## NaTaWO6 [R3]
G0W0 with the Bethe-Salpeter equation (from r2SCAN) results
computed optical band gap (G0W0-BSE): 4.28 eV
lowest direct exciton energy (G0W0+BSE): 4.31 eV
computed excitonic binding energy entering the optical bandgap: 1.90 eV

## RbIF8 [Amm2]
LDA results
formation energy from the elements: -1.88 eV per atom

## AlAsO4 [I41md]
diffusion Monte Carlo on cohesion (with LDA's fixed nodes) results
E_coh (DMC): 5.16 eV per atom

## Fe2CrO3F3 [R-3]
r2SCAN+U results
largest local moment: 4.03 Bohr magnetons
lowest energy among non-FM spin configurations, referenced to FM: -98.5 meV per magnetic atom

## cubic CsFeO2
r²SCAN results
net magnetization: 0.00 μB/atom

## Fe3Co4As [Im-3m]
r²SCAN results
formation energy from the elements: -0.14 eV per atom

## Ag5AsS4 [Cmc21]
GGA-PBE results
atomic volume: 22.2 Å³/atom

## CHN2Se2 [P21/m]
r2SCAN+D4 results
formation energy from the elements: 0.34 eV per atom